Simulation summary

## super-Cmcm indium antimonide, uniaxial [001] strain of +2.4%, laterally clamped
MACE-MPA-0 (machine-learned potential) results
remark: doubtful: it relaxed to a cell whose proportions differ from the given one's by over 8%
min. optical phonon freq. at Γ (imag. as negative): 13.48 cm⁻¹

## BeZn3S4 in R3m
r2SCAN meta-GGA results
atomic volume: 18 A^3/atom